DFT results

sodium lanthanum zirconium oxide (NaLaZr2O6) (space group Amm2) by DFT-PBE (remark: doubtful: it includes the strain energy of another functional's geometry) -> formation energy -3.16 eV per atom